Computed values

At the PET-MAD corrected by r²SCAN level, Li2La2Ti3O10 in I4/mmm shows a linear thermal expansivity α averaged over 300–1200 K in molecular dynamics with a DFT-corrected ML force field of 14.9 ×10⁻⁶ K⁻¹ and a magnitude of the mean linear thermal expansion coefficient from 300 to 1200 K of 14.9 ×10⁻⁶ K⁻¹.